DFT results

IrRbSe2 [R-3m] by DFT-r2SCAN -> mean electron mass 0.32 m_e
HS2Ta [R3m] by SCAN+rVV10 (remark: doubtful) -> mean electron mass 0.65 m_e
MgSSc2SeTe2 [P1] by DFT (LDA) -> mean electron mass 1.34 m_e
InNaO4Si [I-4] by DFT-r2SCAN -> mean electron mass 0.48 m_e
Pb3Se2Sn2Te3 [R3m] by BLYP (remark: doubtful) -> mean electron mass 0.13 m_e
Mg3MoP4 [Pmn2_1] by DFT-r2SCAN -> mean electron mass 1.02 m_e
BiLiO6Ti2 [Pmm2] by vdW-DF (remark: doubtful) -> mean electron mass 1.43 m_e
HfO8Sr6 [Fm-3m] by DFT-r2SCAN -> mean electron mass 0.50 m_e
CaIO6RbSr [R3] by r2SCAN+D4 -> mean electron mass 0.60 m_e
InIrLiNb [F-43m] by TASK -> mean electron mass 0.31 m_e
Al4Ga3InP8 [R3m] by DFT-PBEsol -> mean electron mass 0.36 m_e
NbV3O10 [P1] by HLE16 -> mean electron mass 1.12 m_e
LaSe6Sr2Ta [R-3] by DFT-PBEsol (remark: doubtful) -> mean electron mass 0.38 m_e
rubidium dibromoiodide (RbIBr2) [R-3m] by AM05 -> mean electron mass 0.86 m_e
Ba3SrHf2SeS7 [P1] by DFT-PBEsol (remark: doubtful) -> mean electron mass 2.05 m_e
S4Sc2Sr [I422] by rev-vdW-DF2 -> mean electron mass 0.84 m_e